| crystal | case | functional | remark | result |
|---|---|---|---|---|
| H replacing O in a stack of amorphous HfO2 and amorphous SiO2 between TiN(001) electrodes, O excess 1.7 nm⁻² | 2.1 Å from the outer electrode plane, interface 2 (a-SiO2), nearest neighbours 1 Si + 1 Ti, 8.6×10¹³ per cm² | DFT (PBEsol) | one site in one model; not checked against measurements | defect formation energy for electrons exchanged with the electrode Fermi level, with respect to H2 and O2 molecules 3.98 eV |
| La on Hf's site in a stack of monoclinic HfO2(010) between TiN(001) electrodes with 7.5 more O per nm² | 5.7 Å from the electrode's outer plane at interface 1, in the monoclinic HfO2, at a site bonded to 7 O, 9.4×10¹³ per cm² | LAK | one site in one model; not checked against measurements | defect formation energy with EF fixed at the electrode's Fermi level and bulk dhcp La and hcp Hf as reservoirs 2.47 eV |